DFT results

1. orthorhombic VIr: SG4 (remark: without LO-TO splitting) highest zone-center phonon 340 cm-1
2. SrRh2As2 (space group I4/mmm), +1.2% uniaxial strain along [001]: r²SCAN (remark: without LO-TO splitting) highest zone-center phonon 246 cm-1
3. trigonal ordered InP0.5As0.5 (space group #156), biaxially strained by -1.2% in the (0001) plane: SevenNet-0 (machine-learned potential) (remark: without LO-TO splitting) highest zone-center phonon 308 cm-1
4. tetragonal Ag2ZnHfTe4 (space group #82): PBEsol (remark: without LO-TO splitting) highest zone-center phonon 186 cm-1
5. Ir2CoCuAl4 (space group C222): PET-OMat-S (machine-learned potential) (remark: without LO-TO splitting) highest zone-center phonon 484 cm-1
6. tetragonal NaBaP (space group #129): PET-OMat-S (machine-learned potential) (remark: without LO-TO splitting) highest zone-center phonon 198 cm-1
7. hcp aluminum, ε_[0001] = -1.6%, uniaxial: LDA (remark: without LO-TO splitting) highest zone-center phonon 336 cm-1
8. cubic IrPdCuGa (space group #216): HSE12s (remark: without LO-TO splitting) highest zone-center phonon 217 cm-1
9. orthorhombic scandium monosilicide (space group #62): PBEsol (remark: without LO-TO splitting) highest zone-center phonon 403 cm-1
10. rhombohedral Ga3B4As7 (space group #160): PET-OMat-S (machine-learned potential) (remark: without LO-TO splitting) highest zone-center phonon 650 cm-1
11. tetragonal YMoPb (space group #129): SevenNet-l3i5 (machine-learned potential) (remark: doubtful: it relaxed to a cell whose proportions differ from the given one's by over 8%; without LO-TO splitting) highest zone-center phonon 160 cm-1
12. orthorhombic La3As2S (space group #71): r²SCAN (remark: without LO-TO splitting) highest zone-center phonon 216 cm-1